Computed values

dmap adsorbed on Ni(111), dmap: 1-dimethylamino-2-propoxide; RPBE//rev-vdW-DF2 (remark: the same calculation in rev-vdW-DF2 missed its lab check); ΔEf [CH4(g)/H2O(g)/NH3(g)/H2(g) reference]: 5.98 eV
Ta((CH3)3CN) adsorbed at the (10-12) face of TaSi2 with Si termination; r²SCAN+rVV10//rev-vdW-DF2 (remark: the same calculation in rev-vdW-DF2 missed its lab check); E_f (vs. Ta(s), CH4(g), NH3(g), H2(g)): 1.87 eV